Calculated properties

monoclinic BaSn<sub>2</sub>O<sub>3</sub> (C2/c, monoclinic), (111) face / HSE06, as a correction to r2SCAN+rVV10 / HSE06 ionisation potential (IP) 3.96 eV / HSE06 electron affinity 2.31 eV
monoclinic NaTiO(AsO<sub>4</sub>) (P2<sub>1</sub>/c, monoclinic), (100) face / HSE06, as a correction to r2SCAN+rVV10 / HSE06 ionisation potential (IP) 8.84 eV / HSE06 electron affinity 4.08 eV
monoclinic ZrSnF<sub>6</sub> (P2/c, monoclinic), (010) face / HSE06, as a correction to r2SCAN+rVV10 / HSE06 ionisation potential (IP) 6.75 eV / hybrid-functional (HSE06) electron affinity at the most stable facet 1.69 eV
orthorhombic Ni<sub>2</sub>SiO<sub>4</sub> (Pnma, orthorhombic), (100) face / HSE06, as a correction to r2SCAN+U+rVV10 / HSE06 ionisation potential (IP) 6.28 eV / HSE06 electron affinity 1.17 eV
rhombohedral CdC<sub>2</sub>Se<sub>2</sub>O<sub>6</sub>F<sub>6</sub> (R-3, rhombohedral), (0001) face / HSE06, as a correction to r2SCAN+rVV10 / HSE06 ionisation potential (IP) 8.13 eV / hybrid-functional (HSE06) electron affinity at the most stable facet 2.65 eV
cubic Zn<sub>4</sub>TeS<sub>3</sub> (P-43m, cubic), (110) face / HSE06, as a correction to r2SCAN+rVV10 / HSE06 ionisation potential (IP) 6.24 eV / hybrid-functional (HSE06) electron affinity at the most stable facet 3.92 eV
YZnAsO (P4/nmm), (102) surface / HSE06, as a correction to r2SCAN+rVV10 / HSE06 ionisation potential (IP) 4.36 eV / HSE06 electron affinity 2.55 eV
trirutile Al<sub>2</sub>TeO<sub>6</sub>, (110) face / HSE06, as a correction to r2SCAN+U+rVV10 / HSE06 ionisation potential (IP) 9.37 eV / HSE06 electron affinity 5.08 eV
zircon-type ScAsO<sub>4</sub> (I4<sub>1</sub>/amd, tetragonal), (100) face / HSE06, as a correction to r2SCAN+rVV10 / HSE06 ionisation potential (IP) 9.25 eV / HSE06 electron affinity 3.23 eV
orthorhombic Ca<sub>2</sub>HfO<sub>4</sub> (Pbam, orthorhombic), (111) face / HSE06, as a correction to r2SCAN+rVV10 / HSE06 ionisation potential (IP) 5.94 eV / hybrid-functional (HSE06) electron affinity at the most stable facet 0.46 eV
BiInTe (Pnma), (100) surface / HSE06, as a correction to r2SCAN+rVV10 / HSE06 ionisation potential (IP) 5.42 eV / HSE06 electron affinity 4.46 eV
NaGaO2 (Pna21), (100) surface, atoms: as cut / HSE06, as a correction to r2SCAN+rVV10 / HSE06 ionisation potential (IP) 7.25 eV / HSE06 electron affinity 2.56 eV